DFT results

Compound	Symmetry	Case	Method	Remark	Result
bilayer of CdI2-type ZnBr2 on ZrS2 in parallel AbC BcA stacking (sites lettered from the bottom)	-	bottom-up stacking notation, uppercase anions, strained into a commensurate 1×1 cell	optB86b-vdW	not checked against measurements	valence band maximum relative to the vacuum above -6.552 eV; conduction band minimum relative to the vacuum above -5.360 eV
hexagonal lanthanum sesquioxide	P-3m1	Sr–vacancy defect pair (SrLa–VO), charge 0, spin 1/2, on the O site with 6 La at a mean 2.73 Å, about Cs symmetry, nucleus: La with 7 O at 2.35 to 2.73 Å, 3.82 Å from the atom with the most spin, mean of 2 alike	r²SCAN on HSE06 geometries	-	net spin on the atom (in its Voronoi cell) 0.001 electrons
N vacancy with added H near the interface of SiO2 on the polar faces of GaN	-	depth 3.9 Å in the GaN, Ga-polar (0001) face against SiO2, interface 1	DFT-r2SCAN	one site in one model; a metastable level in HSE06; the passivant doesn't stay bonded at the defect; the same calculation in HSE06 missed its lab check	transition level above valence band of GaN (+2/+1) 1.72 eV
pristine GaAs (110) facet	-	O atom (bonded to O, and to As of the surface) of intact adsorbed O2, coverage 0.74 × 10¹⁴ cm⁻²	PBEsol ΔSCF on r²SCAN+rVV10 geometries	not checked against measurements; a bond of the surface opens; less sure, as electrons probably drifted into a level that the hole pulls down	core-level O 1s binding-energy shift (relative to O bonded to 2 H in gaseous H2O) -3.20 eV
reaction SiH3Cl* → SiH3* + Cl* on Ru/Si-terminated CsCl-type RuSi(110) with 3.1 PF3 per nm² preadsorbed	-	0.97 nm² of surface per periodic cell	rev-vdW-DF2	the barrier may be too high, as the path starts above the reactants' lowest state	Si-Cl distance in the transition state (breaking bond) 2.62 Å; magnitude of the transition state's imaginary frequency (rigid slab) 55 cm-1; net Bader charge on the adsorbate in the transition state -0.12 e; zero-point correction to the forward barrier 0.02 eV
zincblende SiGe	-	Ir-on-Si substitution (IrSi), an ordered alloy, charge 0, spin 1/2, about C3v symmetry, nucleus: Ge with 1 Ir at 2.39 Å and 3 Si at 2.39 Å, 2.39 Å from the atom with the most spin	DFT-HSE06	rough, as it's sensitive to the k-mesh; the isotropic part lacks core polarization	isotropic ⁷³Ge hyperfine coupling a -33.3 MHz; axial ⁷³Ge hyperfine coupling b (A∥ = a + 2b) -8.12 MHz
free-standing (001) slab of polar orthorhombic (Pca21) ZrO2 with 6 cation layers	-	polar direction c, 1×2 lateral cell, positive face capped with 2 OH⁻ and negative face with 2 H⁺, 2 Sm atoms on the Zr sublattice and 1 vacant O site per 53 Å² cell, dopants confined to the outermost cation layer of the negative-polarity face	r²SCAN on r²SCAN+rVV10 geometries	not checked against measurements	solution energy (taking up bixbyite Sm2O3 and giving off monoclinic ZrO2) -0.434 eV per Sm
amorphous mixed oxide of indium, gallium and zinc in the atomic proportions 1:4:1	-	48 Ga atoms, melt-quench model no. 4, without defects	r²SCAN with semicore states	such values missed their lab check; a learned potential made the glass	mean size of the quadrupole coupling C_Q of ⁷¹Ga (over all) 17.2 MHz; mean size of the quadrupole coupling C_Q of ⁷¹Ga (over the 27 bonded to 4 O) 18.1 MHz; mean size of the quadrupole coupling C_Q of ⁷¹Ga (over the 19 bonded to 5 O) 16.3 MHz
amorphous mixed oxide of indium, gallium and zinc in the atomic proportions 2:1:3	-	O atom (bonded to 2 In and 2 Zn; 2.46 Å from the defect) at an O vacancy with one H 2.2 Å away (charge -1; as H on metal; the missing O was bonded to 1 Ga and 2 Zn; the metals nearest to the vacant site are In at 1.6 Å, In at 1.8 Å, Ga at 2.5 Å, Zn at 2.6 Å and Zn at 3.2 Å)	DFT-r2SCAN	such values missed their lab check; a learned potential made the glass; the structure isn't a minimum in HSE06; metals trap two of the electrons, and in HSE06 such forms are almost never as stable as charge +1; includes a lasting rearrangement of the glass	quadrupole coupling C_Q of ¹⁷O 1.09 MHz; field-gradient asymmetry η 0.21
hydrogen-terminated Si(110) surface with one H atom bonded to each topmost Si	-	reaction Si-H* + InMe3 → Si-InMe2* + CH4 (ligand exchange on a hydrogen-ended surface), calculated in a cell of 1.25 square nanometers	HSE06-D3(BJ)//r²SCAN+rVV10	its k-points omit Γ, so the gap may be too wide	lowest unoccupied level of the slab (after the step, with any gaseous product gone, relative to vacuum) -2.96 eV
hafnium(IV) silicate	I41/amd	La–Si defect pair (LaHf–SiHf), lowest formation energy configuration for each q	DFT-HSE06	the pair may not be bound; not checked against measurements	change in formation energy at a hydrostatic volume change of -1.5% (charge -3, Fermi level at the valence band top) 632 meV; change in formation energy at a hydrostatic volume change of +1.5% (charge -3, Fermi level at the valence band top) -645 meV; change in formation energy at -2% biaxial strain in the (001) plane (charge -3, Fermi level at the valence band top) 1085 meV; change in formation energy at +2% biaxial strain in the (001) plane (charge -3, Fermi level at the valence band top) -1123 meV; change in formation energy at -1% strain under uniaxial stress along [100] in the most favourable orientation (charge -3, Fermi level at the valence band top) 254 meV; change in formation energy at +1% strain under uniaxial stress along [100] in the most favourable orientation (charge -3, Fermi level at the valence band top) -270 meV
splitting of Si(OSiH3)(SiH3)2-SiH3 (a cluster standing in for silicon buried under its native oxide film) at its Si-Si bond by OH⁻ dissolved in water	-	3 additional explicit water molecules, 1 M etchant, associative mechanism	ωB97M-V/SMD//B3LYP-D4	this method missed its lab check; the change with temperature is unreliable	log10 of the Eyring rate per bond in s⁻¹ (80 °C, 1 mol/L of etchant) 6.7